Simulation summary

Pnma CaTiO3(100) on I-42d CuAlS2(110)
functional: r2SCAN+rVV10 with HSE06 band edges
E_v(film) - E_v(substrate): -2.79 eV
E_c(film) - E_c(substrate): -2.00 eV